Compound, System, Theory, Remark, avg. bond length (stretching bonds) [Å]
α-cristobalite SiO2(101) with 4.9 single silanols per nm², "band of the antisymmetric Ru-C stretch of CH bonded to two C and Ru (one mode per cell) at the reacting site after the step O-H* + RuCp2 → O-Ru(C5H5)* + CpH, 1.6 nm² cell", DFT-PBEsol, the product may have lower forms, 2.079